- interstitial hydrogen near the interface between amorphous HfO2 and the underlying amorphous InGaZnO4, within amorphous HfO2, 5.6 Å off interface 2, attached to 1 O in charge state q = +1, to 2 Hf in charge state q = -1: DFT (r2SCAN) (remark: one site in one model; shallow levels aren't counted) stable charge across the gap of amorphous InGaZnO4 1 e